Computed values

reaction Ru(cymene)(tmm)* + O* → Ru(tmm)* + cyclo[C(CH(CH3)2)CH(O)CHC(CH3)CHCH]* on Ru(0001) precovered with 7.5 O per nm², 1.59 nm² cell, cymene: p-cymene, tmm: trimethylenemethane
functional: r²SCAN+rVV10//rev-vdW-DF2
remark: the same calculation in rev-vdW-DF2 missed its lab check on clean surfaces' barriers; the clean surface's value is doubtful; only an estimate, as no saddle converged; the clean surface's cell may differ in width; it binds differently on the clean surface
change in transition-state energy from the clean surface, with both energies relative to the gas: 1.15 eV

BH3(ads) → BH2(ads) + H(ads) on acetylacetonate-covered Mo(110) (2.3 ligands/nm²), 1.75 nm² cell, acac: acetylacetonate
functional: optB88-vdW//rev-vdW-DF2
remark: the same calculation in rev-vdW-DF2 missed its lab check on clean surfaces' barriers; the layer has a lower arrangement that the search missed; the barrier may be too high, as the path starts above the reactants' lowest state; the clean surface's cell may differ in width
change in transition-state energy from the clean surface, with both energies relative to the gas: 0.28 eV

BH3* → BH2* + H* on Rh(111) with 2.5 Me-amd per nm², 1.57 nm² cell, Me-amd: N,N'-dimethylacetamidinate
functional: r²SCAN+rVV10//rev-vdW-DF2
remark: the same calculation in rev-vdW-DF2 missed its lab check on clean surfaces' barriers; the slab's lower magnetic state isn't used; the clean surface's cell may differ in width
change in transition-state energy from the clean surface, with both energies relative to the gas: 0.07 eV

reaction Ir(CH2CHCHCH2)(Cp)* → Ir(CH2CHCCH2)(Cp)* + H* on Ir(211) precovered with 5.5 H per nm², A = 1.82 nm²
functional: r²SCAN+rVV10//rev-vdW-DF2
remark: the same calculation in rev-vdW-DF2 missed its lab check on clean surfaces' barriers; the clean surface was searched harder than the layer; it binds differently on the clean surface
change in transition-state energy from the clean surface, with both energies relative to the gas: 1.74 eV